Calculated properties

A neutral N vacancy in Li3FeN2 (space group Ibam) (N-rich) was studied in r²SCAN, where its E_form equals 3.01 eV.

Within r²SCAN, neutral V_La in tetragonal La₂MnRh₃Ge₄ (space group P4̄m2, tetragonal) (in the lanthanum-rich limit) is found to have an E_form of 4.05 eV.

Neutral V_Lu in orthorhombic lanthanum lutetium oxide (space group Pnma, orthorhombic) (in the lutetium-rich limit) was studied in r²SCAN, where its E_form equals 13.64 eV.

Within r²SCAN, neutral V_Co in tetragonal Y₂CoIn₈ (space group P4/mmm, tetragonal) (in the cobalt-rich limit) is found to have an E_form of 0.26 eV.